According to DFT (r2SCAN), a free-standing 0.48 nm diameter [110] nanowire of Au in Fm-3m (3 atoms per repeat) has a mean change in bond length on relaxing from the ideal cut of -2.8 % and a largest distance between nuclei across the wire of 2.9 Å.
According to DFT (r2SCAN), layered hexagonal phase of GaN containing zinc at 4.17% and zirconium at 4.17% of the cation sites, constrained to stay flat (zero external stress, random alloy modelled by one Ga44Zn2Zr2N48 SQS) (remark: not checked against measurements) has an energy relative to the wurtzite phase of 432.9 meV per formula unit.
At the HSE06 ΔSCF level, a Si atom (bonded to 1 O at 1.70 Å and 2 Si at 2.42 to 2.43 Å; 0.0 Å from the defect's centre; 0.1 Å into the Si from the Si/SiO2 interface at the channel's lower face) at a Si dangling bond (backed by two Si and one O) (charge -1; 0.1 Å into the Si from the Si/SiO2 interface at the channel's lower face) in a stack of HfO2/SiO2 on Si(001) (remark: atoms' shifts narrowly missed their lab check; one small model of the interface; the frozen core made Si's shifts 12% too large in test molecules) shows a core-level Si 2p binding-energy shift (relative to the same atom without the defect) of -1.63 eV.
According to DFT (r2SCAN), P-for-Si substitution at the (211) twin boundary in C11b MoSi2 (one solute per 0.85 nm² of GB, occupying the Si site that is most compressed) (remark: not checked against measurements) has a segregation energy from a substitutional site in bulk MoSi2 (negative if bound) of -0.34 eV.
At the PBEsol on r²SCAN+rVV10 geometries level, V_O point defect at the 180° DW on (010) in o-HfO2 (Pca2_1) (with the tetragonal pattern reversed and the polar layers in register, which is locally Pbca, charge 0, defect at (0.25, 0.75, 0.25) of the non-polar parent's cell, 3-fold O site, one defect per 53 Å² of wall, wall moving with oxygen staying in its cation tetrahedron) (remark: not checked against measurements) shows a barrier for the wall to step through the defect (easier direction) of 1.740 eV, a barrier for the wall to step through the defect (harder direction) of 1.798 eV, a highest overall climb for the wall to pass the defect (easier direction) of 1.951 eV, a highest overall climb for the wall to pass the defect (harder direction) of 1.951 eV and a barrier for the same area of wall without the defect of 1.937 eV.
According to hybrid DFT (HSE06), interstitial Mo in zinc-blende GaSb in F-43m (remark: an unsure finite-size correction; a lower state may be missing; spin-orbit coupling matters here, and is left out; less sure for a partly filled d or f shell; a charge may not be stable; this method missed its lab check) has a transition level above valence band (+2/+1) of 0.04 eV and a transition level below conduction band (+2/+1) of 0.84 eV.
At the RPBE + defect scattering theory level, an aluminum vacancy in MoAl5 in R-3c, rhombohedral (crystallographic Al site with multiplicity 12 and Wyckoff letter c) (remark: not checked against measurements) shows a residual resistivity in the dilute limit (averaged over directions) of 11.4 μΩ cm per at.%.
According to transition-state theory on rev-vdW-DF2//r²SCAN+rVV10, the reaction [C4H4N]* + Mo(CO)6 → [C4H4N]Mo(CO)5* + CO at a full inhibitor layer of pyrrole (bound by pyrrole → C4H4N* + ½ H2; 4.7 per nm²), less one molecule per cell, on bare W(110) surface (10 Pa gas pressure, 1.48 nm² cell) (remark: not checked against measurements; from a constrained structure, not a true saddle; with estimated vibrations) has a log10 of the rate constant of the reaction from the adsorbed state in s⁻¹ (250 °C) of -20.8.
At the RPBE ΔSCF on r²SCAN+rVV10 geometries level, a Cl atom (bonded to Hf) of intact adsorbed HfCl4 on pristine Ru(0001) (θ = 0.99 nm⁻²) (remark: its lab check passed, but had no case like this) shows a core-level Cl 2p3/2 binding energy (from the Fermi level, calibrated to one measured line) of 198.31 eV.
At the r²SCAN+rVV10 level, wurtzite GaN with Ca on 6.25% of the cation sites and compensating vacancies on 2.08% of the N sites (stress-free, one quasi-random Ga45Ca3N47 cell, uniform polarization reversal through the layered hexagonal structure) shows a mean travel of the anions relative to the cations of 1.252 Å and an effective charge of an anion over its travel of -2.99 e.
At the RPBE//r²SCAN+rVV10 level, the reaction O-H* + O-AlEt2* → (O)2AlEt* + C2H6 (later ligand exchange; following O-H* + AlEt3 → O-AlEt2* + C2H6; the grafted Al is bonded to one O and one OH of the surface) on a-InGaZnO4 surface, OH coverage 6.9 nm⁻² (1.16 nm² surface cell) (remark: not checked against measurements; one patch of a glass that a learned potential made; other bonds change too) shows a reaction energy (to the separated products) of 0.58 eV.
At the rev-vdW-DF2//r²SCAN+rVV10 level, the reaction HfCp2Me2 → Hf(C5H5)2Me* + Me* (HfCp2Me2 = bis(cyclopentadienyl)dimethylhafnium) on clean TiN(100) surface (1.16 nm² supercell) (remark: r2SCAN+rVV10 missed its lab check on barriers) shows an activation barrier (from the adsorbed state) of 1.09 eV and a transition-state energy (relative to the separated reactants) of 0.29 eV.
At the r²SCAN with HSE06 band edges level, phosphorus substituting for aluminum in aluminium arsenide shows a zero phonon line (hole capture at charge 0) of 1.23 eV, a relaxation energy (hole capture at charge 0) of 0.20 eV, a mean phonon energy (hole capture at charge 0) of 35 meV, a lower bound on the Huang Rhys factor (hole capture at charge 0) of 5.7, a classical barrier to nonradiative capture (hole capture at charge 0) of 1.28 eV and an emission width at 300 K (hole capture at charge 0) of 0.26 eV.
At the rev-vdW-DF2 with HSE06 band edges level, lithium substituting for cadmium in wurtzite cadmium monosulfide in P63mc, hexagonal (chemical potentials referenced to the elemental phases) (remark: not checked against measurements) shows a formation energy with Fermi level in mid gap of -0.43 eV and a most stable charge with Fermi level in mid gap of -1 e.
According to TASK, a Si dangling bond (backed by three Si) near the interface of SiO2 on Si0.75Ge0.25(001) strained to Si (0.8 Å into the Si0.75Ge0.25 from interface 2) (remark: one site in one model; shallow levels aren't counted) has a stable charge with the Fermi level at the VBM of Si0.75Ge0.25 of 0.00 e and a stable charge with the Fermi level at the CBM of Si0.75Ge0.25 of -1 e.
According to BEEF-vdW on rescaled rev-vdW-DF2 geometries, a single Sb_Si defect 5.1 Å beneath the Si-terminated PtSi(011) surface (lattice constants ordered b < a < c) (remark: the same calculation in rev-vdW-DF2 missed its lab check on pure metals) has a substitution energy (Sb taken from gaseous SbH3 minus 3/2 H2, Si returned to solid Si) of 0.14 eV.